First-principles data

Crystal; Space group; System; Method; Remark; Atomic volume [Å^3/atom]
SrGaTaS5; C2/c; -; TM; doubtful: the cell isn't fully relaxed; 22.9
YPdAs; No. 187; -; LDA; -; 19.1
ordered PbZnS0.5TeSe0.5; No. 6; -; r2SCAN; -; 29.3
cesium bisulfide; No. 11; (010) plane strained biaxially by +1%; r2SCAN; -; 31.5